PET-OMat-S (machine-learned potential) gives an AgCuAu2Sn2(001) slab (Immm) (film 20.3 angstroms in thickness) a surface energy per unit area of 0.54 J/m².

HISS predicts that a K2LiScCl6(100) slab (I4/m) (film 10.3 angstroms in thickness) (remark: doubtful: it includes the strain energy of another functional's geometry) has a surface energy per unit area of 0.28 J/m².

BEEF-vdW gives neutral v_Ti in LaTi2Ir2 (I4/mmm) (25-atom host supercell, chemical potentials taken from the elemental phases) (remark: doubtful: it includes the strain energy of another functional's geometry) an E_form of 2.62 eV.

DFT (PBEsol) predicts that a SrAl2Ge2O8(11-20) slab (P-3) (film 8.0 angstroms in thickness) has a calculated minimum direct band gap of 1.678 eV.

BLYP predicts that BaCa2LaNi (P4/mmm) has a DOS within ~0.4 eV of E_F of 1.000 states/eV per atom.

HSE06 hybrid DFT predicts that In_Zn in Sc2RuZn2 (I4/mmm) (sublattice concentration 1/10) has a DOS within ~0.4 eV of E_F of 0.303 states/eV per atom.

HSEsol gives TiNb2Ru3 (P4/mmm) a DOS within ~0.4 eV of E_F of 0.707 states/eV per atom.

AM05 gives Ca3ZnIn4N4 (I4mm) (remark: doubtful: it includes the strain energy of another functional's geometry) a formation energy of -0.41 eV/atom.

DFT (PBEsol) gives ordered Ba0.5Ca0.5O (P-6m2) a calculated E_gap of 2.64 eV.

HISS gives Co_Ru (next to 4 Mo, 4 Ni and 4 Ru) in MoRu4Ni3 (Pmm2) (sublattice concentration 1/16) a DOS within ~0.4 eV of E_F of 0.659 states/eV per atom.

DFT (PBEsol) predicts that Co_In in cubic In2Ge2O7 (sublattice concentration 1/8) has a total spin magnetic moment of the cell of 4 μ_B and a maximum atom-resolved spin moment of 2.838 μ_B.

r2SCAN meta-GGA predicts that Fe substituting for Mn in V2MoMn (P4/mmm) (1 in 8) has an energy of substitution of 0.21 eV.

DD-RSH-CAM gives SnPt3S4Se4 (P-3m1) a calculated width of the largest electronic gap close to E_F of 0.794 eV and a calculated gap between the highest occupied and lowest unoccupied levels of 0.794 eV.

SCAN+rVV10 predicts that AlIn4P2Sb3 (Cm) (remark: doubtful: it includes the strain energy of another functional's geometry) has a ΔH_mix relative to In5P2Sb3 (Imm2) and Al5P2Sb3 (Imm2) of 10.89 meV atom⁻¹.

r2SCAN+D3(BJ) gives neutral In_i in YInSe3 (R-3) (30-atom host supercell, chemical potentials taken from the elemental phases) an E_form of 1.29 eV.

GAM gives Sb_Te in MgZn3Se3Te (P3m1) (sublattice concentration 1/4) (remark: doubtful: it includes the strain energy of another functional's geometry) an energy of substitution of 1.40 eV.

DFT (PBEsol) predicts that Sn_Al (site 2 of 4) in In2Al4As5Sb (P3m1) (sublattice concentration 1/16) (remark: doubtful: the moment doesn't fit the electron count, so bands are partly filled on this k-mesh) has a total spin magnetic moment of the cell of 0.556 μ_B and a maximum atom-resolved spin moment of 0.080 μ_B.

DFT (PBEsol) gives the (10-10) surface of V3Mo3Si2 (R32) (5.8 Å film) a work function φ of 4.22 eV.

DFT (PBEsol) gives Mg6ZnInGa (P-62c) a mean atomic volume of 20.3 Å³ per atom.

r2SCAN+D3(BJ) predicts that neutral He_i in Ag2Cu (P4/mmm) (Ag-rich environment, 24 atoms per supercell) has an E_form of 3.08 eV.

SCAN predicts that LaBiO3 (R-3) (remark: doubtful: it includes the strain energy of another functional's geometry) has a formation energy of -2.49 eV/atom.

r2SCAN meta-GGA predicts that SrLaGa2 (P-1) has an a of 4.365 Å, a cell length b of 6.353 Å and a c-axis length of 9.098 Å.

DFT (PBEsol) predicts that BaRhZn2 (R3m) has an a of 4.362 Å, a c-axis length of 16.62 Å, a mass density of 6.748 g/cm3, a ⟨d_NN⟩ of 2.685 Å and a separation of the closest pair of atoms of 2.522 Å.

DFT (PBEsol) predicts that Mo substituting for Fe (next to 7 Fe, 3 Ni and 4 P) in Fe2NiP (P1) (1 in 16) (remark: doubtful: it relaxed to a cell whose proportions differ from the given one's by over 8%) has an energy of substitution of 0.71 eV.